First-principles data

InLaCa₂S₄ (P2/m, #10), -1.2% biaxial strain in the (001) plane
functional: SCAN+rVV10
volume: 25.0 Å³/atom

Pd8Ag (I4/mmm)
functional: SevenNet-l3i5 (machine-learned potential)
volume: 15.8 Å³/atom

ordered Mg₀.₅Zn₀.₅Pd (Pm3̄m, #221)
functional: SevenNet-0 (machine-learned potential)
volume: 15.3 Å³/atom

InSc₃O (Pm3̄m, #221), +0.5% uniaxial strain along [111]
functional: PBEsol
volume: 17.0 Å³/atom